Computed values

AuGaO2 in P63/mmc, no. 194; DFT-r2SCAN; magnetic moment 0.00 μB/atom
Sr3V2O7(O2) in Cm; DFT-r2SCAN; magnetic moment 0.00 μB/atom